First-principles data

| crystal | space group | case | theory | remark | result |
|---|---|---|---|---|---|
| hydrogen-free silicon oxycarbide glass with 9 atomic percent carbon (simulated as Si$_{42}$C$_{10}$O$_{64}$) | - | reaction Si-C + H2 → Si-H + H-C of one molecule with one Si-C bond, lowest located in a site search for this bond type | r2SCAN on r2SCAN+rVV10 geometries | the same calculation in r2SCAN+rVV10 missed its lab check on reaction energies; the glass is a bond-switching model | reaction energy (from the free gas and the empty glass, negative if favourable) -1.23 eV |
| the reaction Ir(cyclo[CCHCHCHCH])(CO)2* → Ir(CO)2* + cyclo[CCHCHCHCH]* on Ir(211) | - | - | harmonic transition-state theory on optB88-vdW//rev-vdW-DF2 | the same calculation in rev-vdW-DF2 missed its lab check on barriers; no saddle, and the path may rise further | log10 of the forward rate constant in s⁻¹ (200 °C) 7.4; log10 of the forward rate constant in s⁻¹ (300 °C) 8.3; log10 of the forward rate constant in s⁻¹ (400 °C) 9.0; log10 of the backward rate constant in s⁻¹ (300 °C, per site at unit coverages) 9.0 |
| monoclinic ZrO2 | P21/c | C on O's site next to interstitial H, charge 0, spin 1/2, on the O site with 3 Zr at a mean 2.09 Å, about C1 symmetry, nucleus: O with 3 Zr at 2.06 to 2.16 Å, 2.9 Å from the atom with the most spin | DD-PBE0 on HSE06 geometries | this charge is never the stable one | isotropic ¹⁷O hyperfine coupling a -9.43 MHz; axial ¹⁷O hyperfine coupling b (A∥ = a + 2b) -4.59 MHz; quadrupole coupling eQVzz/h of ¹⁷O -0.63 MHz; net spin on the atom (in its Voronoi cell) 0.032 electrons |
| Rh(111) with adsorbed WCl$_{6}$ and no other surface species or termination layer | - | coverage 1.01 per nm², reacted: split into WCl5 (on Rh) and Cl (on Rh), 1 W-Cl bond opened | vdW-DF2 | the same calculation in r2SCAN+rVV10 missed its lab check; other products may be lower | reactive adsorption energy from the gas (negative if exothermic) -3.05 eV |
| heavily doped SiGe (F-43m) with 0.926% substitution of Si by In ([In] = 2.2×10²⁰ cm⁻³) | - | long-range-ordered alloy, regularly spaced neutral dopants, constrained to the pristine r2SCAN cell, no SO coupling | r2SCAN meta-GGA | the same calculation in HSE06 missed its lab check | theoretical change in the band gap (undoped host with as many holes in jellium) 0.005 eV; optical effective mass (undoped host with as many holes in jellium) 0.288 m_e; unscreened plasma energy (undoped host with as many holes in jellium) 1.02 eV |
| H⁻ formation from gaseous AsH$_{3}$ by electron-induced ion-pair dissociation, leaving AsH$_{2}$⁺ | - | - | CCSD(T)//ωB97X-D3(BJ) | not checked against measurements | thermochemical threshold energy at 0 K 11.74 eV |
| lone indium (In) atom on free-standing monolayer h-BN with an isolated B vacancy, lattice stretched 2% in both in-plane directions | - | - | HSE06+rVV10 on r2SCAN+rVV10 geometries | the same calculation in r2SCAN+rVV10 missed its lab check | binding energy (at its deepest site, against the free atom, positive if bound) 6.35 eV; energy relative to the free atom (at the transition state for passing through) -5.72 eV |
| BN | #216 | Hf incorporated on the B sublattice, q = +1, defect density 1×10²⁰ cm⁻³, RTA at 300 K, without phonon-carrier scattering | HSE06 (partly with r2SCAN force constants) + T-matrix and Boltzmann transport | the same calculation in r2SCAN missed its lab check on dopants that give free carriers; the defect's scattering is probably a little low; from a small supercell, whose images affect the defect strongly | phonon frequency (below which 50% of the heat is carried) 13 THz; phonon mean free path (below which 50% of the heat is carried) 69 nm |